First-principles data

At the r²SCAN on HSE06 geometries level, the (W<sub>Hf</sub> + H<sub>i</sub>) complex in monoclinic hafnia (charge 0, spin 1/2, about C1 symmetry, nucleus: O with 1 W at 2.01 Å, 2 Hf at 2.05 to 2.14 Å and 1 H at 2.18 Å, 2.01 Å from the atom with the most spin) (remark: in a test radical the isotropic part was over 25% off the all-electron value) shows an isotropic ¹⁷O hyperfine coupling a of -2.52 MHz and an axial ¹⁷O hyperfine coupling b (A∥ = a + 2b) of -6.97 MHz.
At the PBEsol on HSE06 geometries level, Cd<sub>Al</sub> in alpha-aluminum oxide (charge 0, spin 1/2, about C1 symmetry, nucleus: O with 3 Al at 1.82 to 1.95 Å and 1 Cd at 2.23 Å, 2.67 Å from the atom with the most spin) shows an isotropic ¹⁷O hyperfine coupling a of -3.44 MHz, an axial ¹⁷O hyperfine coupling b (A∥ = a + 2b) of -10.5 MHz and a net spin on the atom (in its Voronoi cell) of 0.065 electrons.
According to r²SCAN on HSE06 geometries, the (Cl<sub>O</sub> + Ta<sub>Zr</sub>) complex in monoclinic zirconium dioxide (charge -1, spin 1/2, on the O site with 3 Zr at a mean 2.09 Å, about C1 symmetry, nucleus: O with 3 Zr at 2.12 to 2.18 Å and 1 Ta at 2.19 Å, 2.19 Å from the atom with the most spin) (remark: this charge is never the stable one; in a test radical the isotropic part was over 25% off the all-electron value) has an isotropic ¹⁷O hyperfine coupling a of -6.52 MHz and an axial ¹⁷O hyperfine coupling b (A∥ = a + 2b) of -5.52 MHz.
At the PBEsol on HSE06 geometries level, Sr on Hf's site next to Ti on Hf's site in HfZrO4 (Pc) (polar orthorhombic phase, Hf and Zr in alternate (001) planes, charge -1, spin 1/2, about C1 symmetry, nucleus: O with 1 O at 2.07 Å, 1 Hf at 2.08 Å, 1 Zr at 2.10 Å and 1 Sr at 2.33 Å, with the most spin) (remark: this charge is never the stable one) shows an isotropic ¹⁷O hyperfine coupling a of -37.0 MHz, an axial ¹⁷O hyperfine coupling b (A∥ = a + 2b) of -78.1 MHz, a quadrupole coupling eQVzz/h of ¹⁷O of -7.54 MHz and a net spin on the atom (in its Voronoi cell) of 0.497 electrons.